Calculated properties

At the PBEsol level, MgLiCsO<sub>2</sub> (C2/m) shows a formation enthalpy of -1.94 eV per atom.
At the HSE06 level, Sn2SeS3 (R-3m) (+1.2% biaxial strain in the (0001) plane) shows a calculated E<sub>gap</sub> of 1.55 eV.